Simulation summary

Crystal & Space group & System & Functional & Remark & Result & measured \\
\hline
Rb$_2$CuNiF$_6$ & Fm$\bar{3}$m & - & PBEsol & doubtful & ΔE$_f$ -2.1 eV/atom & - \\
CoCu$_4$Al$_2$ & R$\bar{3}$m & - & AM05 & - & net spin moment 0.1 Bohr magnetons per atom & - \\
Ni$_2$CoCuSn$_4$ & P$\bar{3}$m1 & - & PBEsol & - & V/N 17 A^3/atom & - \\
SrPb4O5 & C2/m & - & MACE-MPA-0 (machine-learned potential) & - & V/N 20 A^3/atom & - \\
TeO$_2$Br$_2$ & P4/mmm & - & rSCAN & - & average DOS within approximately ±0.2 eV of the Fermi level 0.516 states/eV per atom & - \\
ScHfIn$_4$ & F$\bar{4}$3m & - & AM05 & - & average DOS within approximately ±0.2 eV of the Fermi level 0.483 states/eV per atom & - \\
Cr$_4$NiGaC$_2$ & P$\bar{6}$m2 & - & LDA & doubtful: it includes the strain energy of another functional's geometry & ΔE$_f$ -0.1 eV/atom & - \\
PbB$_2$S$_4$ & I422 & - & HSE06 & - & computed bandgap energy 3.4 eV & - \\
ordered Al$_{0.8}$Ga$_{0.2}$As & I$\bar{4}$ & - & PBE0 & - & computed bandgap energy 2.8 eV & - \\
NiCu$_6$Zn & P4/mmm & - & SevenNet-0 (machine-learned potential) & - & VRH shear modulus G 34.53 GPa; Hill Young's modulus E$_H$ 95.61 GPa; second-order elastic constant C$_{11}$ 188.6 GPa; second-order elastic constant C$_{12}$ 94.67 GPa; second-order elastic constant C$_{13}$ 125.5 GPa; second-order elastic constant C$_{33}$ 174.5 GPa & - \\
W$_2$Co$_3$PtNi$_2$ & Pmm2 & - & N12 & - & V/N 12 A^3/atom & - \\
HfTa$_2$Te$_6$ & C2/m & under 3 GPa & r2SCAN+D3(BJ) & - & lattice parameter a 14.49 Å; b-axis length 3.700 Å; c-axis lattice parameter 9.219 Å; calculated density 9.277 g/cc; average nearest-neighbour interatomic distance 2.774 Å; minimum first-shell distance around Hf 2.805 Å & - \\
NaEuAg$_2$Cu$_2$Ge$_4$ & C222 & - & HSE06 & doubtful & spin polarization P close to the Fermi level 1.51 % & - \\
AuZn$_5$ & F$\bar{4}$3m & - & LDA & - & computed bandgap energy 0.0 eV & - \\
Cu$_3$AsS$_4$ & Fmm2 & - & HSE06 & - & computed bandgap energy 0.8 eV & Cu3AsS4 (phase not stated): band gap 1.24 eV (298 K) \\
Nb$_3$FeCu & Fmmm & -2.25% biaxial strain parallel to (001) & r2SCAN & - & distance from Nb to its farthest first-shell neighbor 3.273 Å; relative change in the (001) interplanar spacing 2.963 % & - \\